First-principles data

an P atom occupying an W site in amorphous W$_2$C (mean value over the sites sampled) was studied in DFT-r2SCAN (remark: a learned potential made the glass), where its Bader charge of P equals -0.60 e, its Bader volume of P equals 14.7 Å³, its magnetic moment of P equals 0 μB and its distance from P to its nearest atom equals 2.26 Å.